Calculated properties

We ran r2SCAN on r2SCAN+rVV10 geometries on a surface Ge atom (bonded to 2 Ge and Si, and to W of the adsorbate; 0.5 Å below the adsorbate-free surface's top heavy atom) beside reacted WF6 (split into F5W (on Ge and Si) and F (on Si)) on p(2×2) asymmetric-dimer phase of clean Si0.5Ge0.5(100) (0.82 nm⁻² coverage) (remark: one random arrangement of the alloy; other products may be lower) and found that its ground-state partial charge on Ge from Bader analysis is -0.10 e.